First-principles data

r2SCAN+rVV10 gives Ag2PbO2 (space group C2/c) (+2.4% biaxial strain in the (010) plane, other dimensions held) an energy difference ΔE with respect to the unstrained lattice of 9.492 meV per atom and an average in-plane stress (tensile positive) of 3.498 GPa.
r2SCAN+D4+SOC predicts that ordered La₃AsSe₁.₅S₀.₅ (space group C2) (remark: doubtful: it includes the strain energy of another functional's geometry) has an E_f of -2.2 eV per atom.
hybrid DFT (HSE06) predicts that YZrCu₂ (space group Amm2) (in the YZrPd₂ lattice) has a DOS near EF (about ±0.2 eV) of 0.703 states/eV per atom and an average band velocity magnitude at EF of 2.748 10⁵ m/s.
DFT (PBEsol) predicts that Fr2LiTl3Cl6 (space group Amm2) has a CBM effective mass of 0.55 m_e.
DFT (r2SCAN) predicts that TiCoSi (space group P4/nmm) (remark: without LO-TO splitting) has a highest Γ-point phonon frequency of 430 1/cm.
DFT (PBEsol) predicts that Ti₃W₂Zn (space group Cmmm) has an incompressibility of 169 GPa.
PET-OMat-S (machine-learned potential) gives CsRb₂WO₃F₃ (space group R3) a Debye temperature ΘD from the average sound velocity of 203.4 K.
DFT (r2SCAN) gives ordered Hf₀.₅Zr₀.₅GeO₄ (space group I-4m2) a unit-cell edge length a of 6.692 Å, a c-axis lattice parameter of 6.267 Å, a theoretical density of 6.426 g cm⁻³, a mean nearest-neighbor separation of 1.806 Å, a minimum distance from Zr to its nearest neighbors of 2.126 Å and a longest Zr–X distance (X = first-shell neighbor) of 2.305 Å.
DFT (PBEsol) gives Sr₄Zn (space group I4/mmm) an elastic stiffness constant C33 of 27.72 GPa, an elastic stiffness constant C44 of 12.73 GPa, a Poisson's ratio (Hill) of 0.224, a polycrystalline longitudinal elastic wave velocity vl of 3.100 km/s, a vt (polycrystal) of 1.849 km/s and a Debye temperature ΘD from the average sound velocity of 175.6 K.
hybrid DFT (HSE06) predicts that ZnGa₄As₄S (space group R3m) has a theoretical electronic band gap of 1.5 eV.
hybrid DFT (HSE06) gives ordered Mg₀.₂₅Cd₀.₅Zn₀.₂₅S (space group P-42m) (in the MgCd₂ZnSe₄ lattice) a theoretical minimum direct band gap of 2.381 eV.
optB88-vdW gives GaP (space group P63/mmc) a DOS near EF (about ±0.2 eV) of 0.411 states/eV per atom, an average band velocity magnitude at EF of 7.256 10⁵ m/s and an E − EZB of 455.7 meV per atom.
DFT (r2SCAN) gives Ag₃CuAl₄ (space group P4/mmm) a theoretical electronic band gap of 0.0 eV.
DFT-LDA gives HgAl₂ (space group Fm-3m) a DOS near EF (about ±0.4 eV) of 0.254 states/eV per atom.
DFT (PBEsol) gives Al₂STe₂ (space group Imm2) a minimum optical phonon frequency ω_min at the Γ point (imaginary modes negative) of 71.12 1/cm, a mean high-frequency relative permittivity of 7.194 and a static refractive index n(0) averaged over directions of 2.682.
hybrid DFT (HSE06) predicts that Cd₂SnPbBi₄ (space group I-4) has a mean atomic volume of 39 Å^3/atom.